Calculated properties

When the dissociation of Mo((CH3)3CNH2)(NH)* into Mo(NH)* and (CH3)3CNH2* on Mo/N-terminated β-Mo2N(001) is calculated with harmonic transition-state theory on r²SCAN+rVV10//rev-vdW-DF2 (remark: the same calculation in rev-vdW-DF2 missed its lab check on barriers; the program warned about an electronic state; no saddle, and the path may rise further), the log10 k_b (s⁻¹ per site, unit coverages) at 300 °C is 10.6.
We ran harmonic transition-state theory on optB88-vdW//rev-vdW-DF2 on HCOOH* dissociation to CHOH* + O* on O/Mo(110) with an initial coverage of 6.2 O atoms/nm² (slab area 1.12 × 10⁻¹⁴ cm² per cell) (remark: the same calculation in rev-vdW-DF2 missed its lab check on clean surfaces' barriers; the barrier may be too high, as the path starts above the reactants' lowest state) and found that its log10 k_b (s⁻¹ per site, unit coverages) at 300 °C is 0.4.
We ran harmonic transition-state theory on RPBE//rev-vdW-DF2 on the reaction C6H6* → cyclo[CCHCHCHCHCH]* + H* on Si-terminated tetragonal MoSi2(112) and found that its log10 k_b (s⁻¹ per site, unit coverages) at 300 °C is -1.4 and its log10 of the probability of reaction per surface impingement from the gas at 300 °C is -11.6.
We ran harmonic transition-state theory on rev-vdW-DF2 on the reaction Ru(cyclo[C(C(CH3)2)CHCHC(CH3)CHCH])(chd)* → Ru(chd)* + cyclo[C(C(CH3)2)CHCHC(CH3)CHCH]* on Ru(0001) (chd: 1,3-cyclohexadiene) (remark: this method missed its lab check on barriers; the path may not begin at the reactant's pose; no saddle was found on the path) and found that its log10 k_b (s⁻¹ per site, unit coverages) at 300 °C is 4.4.
When the elementary step CCN* → CN* + C* on NiSi(111) with mixed Ni/Si termination is calculated with harmonic transition-state theory on r²SCAN+rVV10//rev-vdW-DF2 (remark: the same calculation in rev-vdW-DF2 missed its lab check on barriers; the surface itself rearranges), the log10 k_b (s⁻¹ per site, unit coverages) at 300 °C is -1.3.
When the reaction TiCpCl2* + AlH(CH3)2Cl* → Ti(CH3)CpCl2* + AlH(CH3)Cl* on Al-terminated γ-TiAl(110) is calculated with harmonic transition-state theory on RPBE//rev-vdW-DF2 (remark: the barrier may be far too high, as the path may not begin at the reactant's lowest pose; only an estimate, as no saddle converged; further bonds break past the saddle), the log10 k_b (s⁻¹ per site, unit coverages) at 300 °C is 2.3.
When the reaction SiHCl3* → SiHCl2* + Cl* on Si-terminated C49-TiSi2(021) (axes a < c < b) is calculated with harmonic transition-state theory on RPBE//rev-vdW-DF2 (remark: a lower path, on which other bonds change too, may exist; the saddle is mainly another motion than the bond's breaking; further bonds break past the saddle), the log10 k_b (s⁻¹ per site, unit coverages) at 300 °C is -0.3 and the log10 of the probability of reaction per surface impingement from the gas at 300 °C is -13.1.
We ran harmonic transition-state theory on RPBE//rev-vdW-DF2 on the reaction Rh(C2H4)2(Cp)* + H* → Rh(C2H4)2* + CpH* on Rh(211) (remark: a pose with a barely broken bond is lower; only an estimate, as no saddle converged) and found that its log10 k_b (s⁻¹ per site, unit coverages) at 300 °C is -9.6.
We ran harmonic transition-state theory on rev-vdW-DF2 on the elementary step CH2CNCH2* → CH2N* + CH2C* on θ-CuAl2(001) with Al termination (remark: this method missed its lab check on barriers; the barrier may be too low, as DFT didn't follow the whole path) and found that its log10 k_b (s⁻¹ per site, unit coverages) at 300 °C is 3.0.
When the reaction SiC(CH3)(NCH3)2* → Me-amd* + Si* on Ir(111) (Me-amd: N,N'-dimethylacetamidinate) is calculated with harmonic transition-state theory on rev-vdW-DF2 (remark: this method missed its lab check on barriers; no saddle was found on the path), the log10 k_b (s⁻¹ per site, unit coverages) at 300 °C is -11.9.
When the bond-breaking step that turns adsorbed AlFI into adsorbed AlI plus fluorine adatom on Al/Co-terminated CoAl(110) is calculated with harmonic transition-state theory on RPBE//rev-vdW-DF2, the log10 k_b (s⁻¹ per site, unit coverages) at 300 °C is 11.8.
When surface decomposition of Nb(CH3)2Cl* to Nb(CH3)2* + Cl* on the Si termination of NbSi2(10-12) is calculated with harmonic transition-state theory on RPBE//rev-vdW-DF2 (remark: a bond is so stretched that an adsorbate may be little more than its pieces), the log10 k_b (s⁻¹ per site, unit coverages) at 300 °C is 9.6.
When the bond-breaking step that turns adsorbed AlFI3 into adsorbed AlI3 plus fluorine adatom on Al/Ir-terminated IrAl(110) is calculated with harmonic transition-state theory on RPBE//rev-vdW-DF2 (remark: the barrier may be far too high, as the path may not begin at the reactant's lowest pose; only an estimate, as no saddle converged), the log10 k_b (s⁻¹ per site, unit coverages) at 300 °C is 2.2.